GGA-PBEsol run on Ga4N2PAs in Pm, no. 6 finished: mean distance from the Ga site to its first shell of neighbours = 2.104 Å